Simulation summary

* Y$_{2}$FeIn$_{8}$ (space group Cmmm): MGGAC (remark: not the ground state; doubtful) N(E) within ~0.4 eV of E$_{F}$ 0.457 states/eV per atom
* LaPd$_{7}$ (space group Fm$\bar{3}$m), neutral vacancy on the La sublattice (V$_{La}$), 32-atom cell, Pd-rich: HSE06 hybrid DFT (remark: doubtful: it includes the strain energy of another functional's geometry) E$_{form}$ 1.16 eV
* In4TeS (space group C2/m): PBEsol+D3(BJ) (remark: doubtful: it includes the strain energy of another functional's geometry) heat of formation -0.20 eV/atom
* A15 V3Pd (space group Pm-3n), Ru substituting for V, 1 in 24: mBEEF N(E) within ~0.4 eV of E$_{F}$ 1.237 states/eV per atom
* MgSc$_{3}$In$_{2}$ (space group P$\bar{3}$m1), (10$\bar{1}$0) surface plane, 4.3 Å film: HSE06 hybrid DFT work function φ 3.66 eV
* TaNb2Ge6 (space group C222): PBEsol+DMFT highest long-lived on-site d-electron moment in the paramagnetic (PM) phase 0.104 μB, maximum short-time (τ = 0) d-shell moment 1.726 μB, quasiparticle mass renormalisation 1.051
* MgRh2Si (space group P4/mmm), Hg substituting for Mg, 1 in 8: DFT-LDA N(E) within ~0.4 eV of E$_{F}$ 0.309 states/eV per atom
* TiTaNiAu (space group P4mm), (110) surface, 4.5 Å film: r²SCAN+rVV10 N(E) within ~0.2 eV of E$_{F}$ 0.978 states/eV per atom
* Nb2CSSe (space group P3m1), sheet, 3 layers: r²SCAN+D3(BJ) average nearest-neighbor distance 2.361 Å, thickness t measured between outermost atomic centres 23.36 Å, mean interlayer distance 8.798 Å
* MgHfO$_{3}$ (space group R$\bar{3}$): r2SCAN meta-GGA calculated band gap E$_{g}$ 5.68 eV
* PdSn (space group P6$_{3}$/mmc): DFT (PBEsol) heat of formation -0.55 eV/atom
* HfAuAl (space group P63/mmc): SCAN+rVV10 calculated band gap E$_{g}$ 0.00 eV
* VSn$_{3}$SSe$_{7}$ (space group Pm), atomically thin sheet, 2 layers: rVV10 net magnetic moment μ 0.05 μB per atom
* BaRh$_{2}$Sb (space group R$\bar{3}$m), (10$\bar{1}$0) surface plane, 5.2 Å film: r2SCAN meta-GGA work function φ 2.61 eV
* Ag$_{5}$Al$_{3}$ (space group C2/m), (1 0 0) surface plane, 4.6 Å film: DFT (PBEsol) surface energy 1.05 J m-2
* La$_{4}$Sn$_{2}$O (space group I4/mmm), (1 0 0) surface plane, 9.6 Å film: HSE06 hybrid DFT N(E) within ~0.2 eV of E$_{F}$ 0.910 states/eV per atom
* TiCu$_{3}$Te$_{3}$Se (space group R3m), I dopant on a Te site (I$_{Te}$), 1 in 12: r2SCAN meta-GGA a-axis length 8.291 Å, cell parameter along the c axis 10.22 Å, mean distance between the dopant and its 4 nearest neighbours 2.723 Å, volume change per atom 0.927 %
* ScIn3S6 (space group P21/m): r²SCAN+D3(BJ)-ATM atomic volume 20.7 Å³ per atom
* Zn$_{3}$N$_{2}$ (space group Ia$\bar{3}$), Ge dopant on a N site (Ge$_{N}$) (site 1 of 2), 1 in 16: r2SCAN meta-GGA calculated E$_{LUMO}$ − E$_{HOMO}$ 0.000 eV
* 4H-ZnS, Ge dopant on a Zn site (Ge$_{Zn}$) (site 2 of 2), 1 in 16: r2SCAN meta-GGA a-axis length 3.821 Å, cell parameter along the c axis 12.66 Å, mean distance between the dopant and its 4 nearest neighbours 2.557 Å, volume change per atom 2.239 %
* In5GaTeSe5 (space group P3m1), Cd substituting for Ga, 1 in 4: rVV10 (remark: doubtful) M$_{tot}$ per cell 0.318 μB, largest atomic spin magnetic moment 0.023 μB
* In$_{2}$AlPSb$_{2}$ (space group P3m1), neutral In-on-Al antisite (In$_{Al}$) (next to 4 Sb), 48-atom cell: r2SCAN meta-GGA mean outward relaxation of the nearest neighbours around the defect 0.113 Å, maximum atomic displacement in the host lattice 0.146 Å
* CsCl-type CoFe, Au dopant on a Co site (Au$_{Co}$), 1 in 16: DFT (PBEsol) a-axis length 2.822 Å, mean distance between the dopant and its 8 nearest neighbours 2.541 Å, volume change per atom 2.113 %
* Ta$_{6}$CrRu (space group I4/mmm): MS-PBEl calculated band gap E$_{g}$ 0.00 eV
* rocksalt KBr: DD-RSH-CAM calculated maximum gap around the Fermi energy 7.783 eV, calculated E$_{LUMO}$ − E$_{HOMO}$ 7.783 eV; vs measured: band gap 7.5 eV (NaCl structure, approximate value)
* Sc$_{2}$VAlO$_{6}$ (space group R3), Zr dopant on a vanadium site (Zr$_{V}$), 1 in 4: DFT (PBEsol) ΔE$_{sub}$ -2.44 eV
* Nb$_{3}$Mn$_{8}$Si (space group P3m1), neutral vacancy on the Nb sublattice (V$_{Nb}$) (next to 12 Mn, 3 Nb and 1 Si), 36-atom cell, from the pure elements: r2SCAN meta-GGA (remark: doubtful) E$_{form}$ 3.66 eV
* SrAu6Ga2 (space group C2/m), neutral Au-on-Sr antisite, 36-atom cell: HSE06 hybrid DFT N(E) within ~0.4 eV of E$_{F}$ 0.292 states/eV per atom
* Y7Au2Te2 (space group Imm2), Se substituting for Te (8-fold site), 1 in 6: r²SCAN-L N(E) within ~0.4 eV of E$_{F}$ 0.923 states/eV per atom
* Rh$_{4}$CoNi$_{5}$ (space group C2/m): HSEsol net magnetic moment μ 1.12 μB per atom
* Nb$_{2}$Mn$_{3}$Ge (space group P6$_{3}$/mmc), Bi dopant on a Ge site (Bi$_{Ge}$), 25% Bi: HSE06 hybrid DFT largest atomic spin magnetic moment 3.989 μB
* layered antiperovskite Na$_{4}$OI$_{2}$, (1 0 0) surface plane, 11.6 Å film: MS-PBEl CBM depth below vacuum 1.78 eV